Calculated properties

compound; space group; system; theory; result
ordered YSe₀.₇₅S₀.₂₅; I4/mmm, #139; -; DFT (r2SCAN); energy of formation -2.06 eV per atom
Sr₂IrZnGe₆ (strontium iridium zinc germanide); P4mm, #99; -; DFT (r2SCAN); bulk modulus 76 GPa
Li7Cu5Mn12O32; P1; -; r²SCAN+U; volume 9.9 Å³ per atom
CaLaMgTaO6; P21; (11-1) surface; DFT (r2SCAN); surface energy 1.47 J/m²